Q: What does r2SCAN shifted to the HSE06 gap + spin-orbit coupling give for the cesium rubidium lead bromide Cs$_{2}$RbPbBr$_{5}$ [Immm]?
A: The refractive index at long wavelengths is 1.82, the electronic permittivity is 3.33, the refractive index at 589 nm is 1.93, the birefringence at long wavelengths is 0.115, the birefringence at 589 nm is 0.232 and the Abbe number is 5.8.

Q: What does r2SCAN shifted to the HSE06 gap give for MgZn4(Se2O4)(Se2O5)2(SeO3)2 [P1]?
A: The refractive index at long wavelengths is 1.98, the electronic permittivity is 3.93, the refractive index at 589 nm is 2.04, the birefringence at long wavelengths is 0.071, the birefringence at 589 nm is 0.080 and the Abbe number is 23.

Task: estimate the r2SCAN+rVV10 shifted to the HSE06 gap result for C$_{5}$H$_{5}$ClN$_{2}$ [P2$_{1}$/c].
Answer: refractive index at long wavelengths 1.81, electronic permittivity 3.26, refractive index at 589 nm 1.86, birefringence at long wavelengths 0.129, birefringence at 589 nm 0.137 and Abbe number 19

Q: What does r2SCAN shifted to the HSE06 gap + spin-orbit coupling give for the lead tin bromide PbSnBr$_{4}$ [C2/m]?
A: The refractive index at long wavelengths is 2.29, the electronic permittivity is 5.26, the refractive index at 589 nm is 2.46, the birefringence at long wavelengths is 0.093, the birefringence at 589 nm is 0.114 and the onset of direct absorption at 1 per μm is 2.78 eV.

Q: What does r2SCAN+rVV10 shifted to the HSE06 gap give for C$_{9}$H$_{6}$O$_{7}$Sr [P$\bar{1}$]?
A: The refractive index at long wavelengths is 1.75, the electronic permittivity is 3.06, the refractive index at 589 nm is 1.79, the birefringence at long wavelengths is 0.302, the birefringence at 589 nm is 0.351 and the Abbe number is 23.

Q: What does r2SCAN shifted to the HSE06 gap give for ZnAlPS [R3m]?
A: The refractive index at long wavelengths is 2.48, the electronic permittivity is 6.16, the refractive index at 589 nm is 2.61, the birefringence at long wavelengths is 0.005, the birefringence at 589 nm is 0.006 and the Abbe number is 16.

Q: What does r2SCAN shifted to the HSE06 gap give for the scandium gold antimonide Sc$_{3}$Au$_{3}$Sb$_{4}$ [I$\bar{4}$3d]?
A: The refractive index at long wavelengths is 5.05, the electronic permittivity is 25.5, the refractive index at 589 nm is 5.60, the onset of direct absorption at 1 per μm is 1.14 eV, the calculated onset above band gap is 0.32 eV and the onset of direct absorption at 10 per μm is 1.36 eV.

Q: What does r2SCAN+U+rVV10 shifted to the HSE06 gap give for MnCsBr$_{2}$Cl [P4/mmm]?
A: The refractive index at long wavelengths is 1.86, the electronic permittivity is 3.46, the refractive index at 589 nm is 1.90, the birefringence at long wavelengths is 0.035, the birefringence at 589 nm is 0.042 and the Abbe number is 30.

Task: estimate the r2SCAN+rVV10 shifted to the HSE06 gap result for C12H16BN6NaS3 [P-1].
Answer: refractive index at long wavelengths 1.79, electronic permittivity 3.22, refractive index at 589 nm 1.84, birefringence at long wavelengths 0.121, birefringence at 589 nm 0.147 and Abbe number 22

Q: What does r2SCAN shifted to the HSE06 gap give for GaPmTeO$_{6}$ [P$\bar{3}$1c]?
A: The refractive index at long wavelengths is 1.86, the electronic permittivity is 3.47, the refractive index at 589 nm is 1.89, the birefringence at long wavelengths is 0.018, the birefringence at 589 nm is 0.019 and the Abbe number is 49.

Q: What does r2SCAN shifted to the HSE06 gap give for K$_{2}$AlF$_{5}$·H$_{2}$O [Cmcm]?
A: The refractive index at long wavelengths is 1.40, the electronic permittivity is 1.95, the refractive index at 589 nm is 1.40, the birefringence at long wavelengths is 0.012, the birefringence at 589 nm is 0.012 and the Abbe number is 120.

Q: What does r2SCAN+rVV10 shifted to the HSE06 gap give for AuK$_{2}$AsS$_{4}$ [P2$_{1}$/m]?
A: The refractive index at long wavelengths is 2.22, the electronic permittivity is 4.91, the refractive index at 589 nm is 2.44, the birefringence at long wavelengths is 0.180, the birefringence at 589 nm is 0.504 and the onset of direct absorption at 1 per μm is 2.11 eV.

Task: estimate the r2SCAN+U+rVV10 shifted to the HSE06 gap result for Co$_{2}$CsAsBr$_{8}$ [R$\bar{3}$].
Answer: refractive index at long wavelengths 2.12, electronic permittivity 4.49, refractive index at 589 nm 2.24, birefringence at long wavelengths 0.014, birefringence at 589 nm 0.024 and Abbe number 11

Task: estimate the r2SCAN shifted to the HSE06 gap + spin-orbit coupling result for Rb$_{3}$NpO$_{4}$(OH)$_{2}$·H$_{2}$O [P2$_{1}$/c].
Answer: refractive index at long wavelengths 1.70, electronic permittivity 2.89, refractive index at 589 nm 1.73, birefringence at long wavelengths 0.106, birefringence at 589 nm 0.114 and Abbe number 33

Q: What does r2SCAN shifted to the HSE06 gap give for WAmRaKO$_{6}$ [F$\bar{4}$3m]?
A: The refractive index at long wavelengths is 2.15, the electronic permittivity is 4.61, the refractive index at 589 nm is 2.28, the onset of direct absorption at 1 per μm is 2.41 eV, the calculated onset above band gap is 0.23 eV and the onset of direct absorption at 10 per μm is 2.86 eV.

Q: What does r2SCAN+rVV10 shifted to the HSE06 gap give for RhSeF [P3m1]?
A: The refractive index at long wavelengths is 2.92, the electronic permittivity is 8.51, the refractive index at 589 nm is 3.28, the birefringence at long wavelengths is 0.732, the birefringence at 589 nm is 1.003 and the onset of direct absorption at 1 per μm is 2.78 eV.

Task: estimate the r2SCAN+rVV10 shifted to the HSE06 gap result for C$_{13}$H$_{10}$FNO$_{4}$S [Pc].
Answer: refractive index at long wavelengths 1.81, electronic permittivity 3.27, refractive index at 589 nm 1.87, birefringence at long wavelengths 0.329, birefringence at 589 nm 0.393 and Abbe number 17

Q: What does r2SCAN shifted to the HSE06 gap give for the manganese aluminum chromium selenide Mn$_{2}$AlCr$_{3}$Se$_{8}$ [R$\bar{3}$m]?
A: The refractive index at long wavelengths is 2.89, the electronic permittivity is 8.34, the refractive index at 589 nm is 3.62, the birefringence at long wavelengths is 0.011, the birefringence at 589 nm is 0.008 and the onset of direct absorption at 1 per μm is 1.93 eV.

Measurements on ZnMn2O4 (hetaerolite, I41/amd) find a refractive index of 2.14 (at 589 nm, along c).
Q: What does r2SCAN+U shifted to the HSE06 gap give for ZnMn2O4 [Fddd]?
A: The refractive index at long wavelengths is 2.12, the electronic permittivity is 4.49, the refractive index at 589 nm is 2.20, the birefringence at long wavelengths is 0.275, the birefringence at 589 nm is 0.288 and the Abbe number is 16.

Task: estimate the r2SCAN+rVV10 shifted to the HSE06 gap result for the cesium rubidium calcium arsenide CsRbCa$_{2}$As$_{2}$ [P4mm].
Answer: refractive index at long wavelengths 2.38, electronic permittivity 5.67, refractive index at 589 nm 2.71, birefringence at long wavelengths 0.000, birefringence at 589 nm 0.011 and onset of direct absorption at 1 per μm 2.48 eV

Task: estimate the r2SCAN shifted to the HSE06 gap result for the calcium gold fluoride CaAuF$_{6}$ [P$\bar{1}$].
Answer: refractive index at long wavelengths 1.89, electronic permittivity 3.57, refractive index at 589 nm 2.24, birefringence at long wavelengths 0.564, birefringence at 589 nm 1.295 and onset of direct absorption at 1 per μm 2.52 eV

Task: estimate the r2SCAN shifted to the HSE06 gap result for the calcium indium sulfide Ca$_{2}$InS$_{4}$ [P$\bar{1}$].
Answer: refractive index at long wavelengths 2.29, electronic permittivity 5.25, refractive index at 589 nm 2.42, birefringence at long wavelengths 0.042, birefringence at 589 nm 0.044 and onset of direct absorption at 1 per μm 2.83 eV

Q: What does r2SCAN+rVV10 shifted to the HSE06 gap give for PtC2N2H8Cl2 [P-1]?
A: The refractive index at long wavelengths is 1.85, the electronic permittivity is 3.44, the refractive index at 589 nm is 1.89, the birefringence at long wavelengths is 0.049, the birefringence at 589 nm is 0.051 and the Abbe number is 32.

Q: What does r2SCAN shifted to the HSE06 gap give for KTl3(SeO3)2 [C2/m]?
A: The refractive index at long wavelengths is 2.04, the electronic permittivity is 4.18, the refractive index at 589 nm is 2.12, the birefringence at long wavelengths is 0.102, the birefringence at 589 nm is 0.111 and the Abbe number is 18.